Simulation summary

Y₂Fe₄Si₃Ge [Amm2], -1.2% biaxial strain in the (001) plane by PET-OMat-S (machine-learned potential) => volume 15.0 Å³ per atom
NbNi [P21/m] by PBEsol+DMFT => largest lasting moment of a d shell in the paramagnet 0.157 μB, largest instantaneous moment of a d shell 1.752 μB, mass enhancement of the quasiparticles 1.268
Hf2WSSe5 [P3m1] by rVV10 => volume 23.7 Å³ per atom
Zr3TiP2S4 [Pm] by rev-vdW-DF2 => volume 19.9 Å³ per atom
barium strontium calcium telluride (BaSr₂CaTe₄) [P2/m], +1% biaxial strain in the (100) plane by rev-vdW-DF2 => energy relative to the unstrained cell 1.413 meV/atom, mean in-plane stress, positive in tension 0.598 GPa
Co₄Ni₄As₃P [I4mm] by r2SCAN+rVV10 => volume 11.8 Å³ per atom
D1a WNi₄, +1.2% uniaxial strain along [110] by DFT (PBEsol) => lowest optical phonon at the zone centre (negative if imaginary) 179.8 cm⁻¹
NiAl [P213] by MVS => density of states within about 0.2 eV of the Fermi level 0.353 states/eV per atom